(100) CaLi2 surface (I4/mmm, tetragonal), 13.3 Å film by DFT-PBEsol => workfunction 2.94 eV
Sn2Si3C5 (P3m1, trigonal), P_C defect (site 5 of 5), 1 in 15 by DFT-PBE => a-axis lattice constant 3.344 Å, c 13.70 Å, mean distance between the dopant and its 4 nearest neighbours 2.262 Å, relative variation of the volume per atom 3.658 %
sodium lanthanum titanate (I-42m, tetragonal), Ca_Na defect, 1 in 4 by DFT-PBEsol (remark: doubtful) => largest on-site spin moment 0.038 μB
HfS2 (P63/mmc), sheet, 2 layers by rev-vdW-DF2 => mean nearest-neighbour distance 2.562 Å, vertical height h between the lowest and highest atoms 9.312 Å, average layer spacing d_avg 6.178 Å
(11-20) ZrWN2 surface (P-6m2, hexagonal), 5.5 Å film by DFT-PBEsol => surface energy per unit area 0.98 J/m^2
BN (P-6m2), sheet, 5 layers by rev-vdW-DF2 => mean nearest-neighbour distance 1.449 Å, vertical height h between the lowest and highest atoms 13.05 Å, average layer spacing d_avg 3.263 Å
rutile (titanium(IV) oxide), (110) face, 6.5 Å film by DFT (LDA) => electron affinity χ 5.51 eV; vs lab value: TiO2 (rutile, P42/mnm): electron affinity = 3.9 eV (approximate)
NaMgAs (P4/nmm, tetragonal), As_i⁰ defect, under -2.4% of biaxial strain in the (001) plane, 24-atom cell, from the pure elements by DFT-PBE => E_form 1.97 eV
SiGe (R-3m), (10-10) surface, 6.9 Å film, hydrogen-capped by DFT-PBEsol => IP 4.80 eV
InGaS2, Cd substituting for Ga in a sheet, 1 in 9 by DFT-PBEsol (remark: doubtful) => electron affinity χ 5.94 eV
Ta2WS6 (Cm), sheet, 1 layer by PET-MAD-S 1.6 (machine-learned potential) (remark: doubtful: it includes the strain energy of another functional's geometry) => formation energy per atom -1.12 eV per atom
WRuAl (P-62m, hexagonal) by DFT-PBEsol => average DOS within approximately ±0.4 eV of the Fermi level 0.729 states/eV per atom
Ga3AlN4 (Cm), (010) surface, 4.7 Å film by HSE06@PBE => computed energy band gap 2.76 eV; vs lab value: Al0.25Ga0.75N (alloy, amorphous): optical gap = 4.1 eV (film, from transmission cutoff near 300 nm, UV-visible transmission)
(010) PtPdSi2 surface (Pmn2_1, orthorhombic), 11.1 Å film by PET-OMAD-S (machine-learned potential) => surface energy per unit area 1.65 J/m^2
(001) beta-iron monoboride surface, 7.9 Å film by DFT-r2SCAN => average DOS within approximately ±0.2 eV of the Fermi level 0.437 states/eV per atom, DOS spin polarization near EF -37.36 %, largest on-site spin moment 2.488 μB
NdBi2O4Br (P4/mmm, tetragonal), Pb_Bi defect, 1 in 8 by DFT-PBEsol => average DOS within approximately ±0.4 eV of the Fermi level 0.608 states/eV per atom, DOS spin polarization near EF 99.51 %, M_tot per cell 10.99 μB, largest on-site spin moment 2.652 μB
TaCo2Al (P4/mmm) by DFT-PBEsol => average DOS within approximately ±0.2 eV of the Fermi level 0.716 states/eV per atom, average Fermi velocity 3.754 10⁵ m/s
HfTlAlBi2 (P-4m2, tetragonal) by PW91 => average DOS within approximately ±0.4 eV of the Fermi level 0.634 states/eV per atom
NbWO4 (Cmmm), (100) surface, 10.5 Å film by DFT-r2SCAN => surface energy per unit area 1.72 J/m^2
YScTaNbO8 (P2, monoclinic) by DFT-HSE06 => computed energy band gap 5.22 eV
MnP-type platinum monogermanide by DFT-PBE => average DOS within approximately ±0.2 eV of the Fermi level 0.270 states/eV per atom
CaAl2CGe (P3m1, trigonal) by DFT-PBE => a-axis lattice constant 3.846 Å, c 6.775 Å
trisilicon tetranitride, (0001) film, about 7 Å thick by PW91 => IP 5.82 eV
Ge2BiSb3Te8 (Pm, monoclinic), sheet, 1 layer by DFT (LDA) (remark: doubtful: it includes the strain energy of another functional's geometry) => formation energy per atom -0.05 eV per atom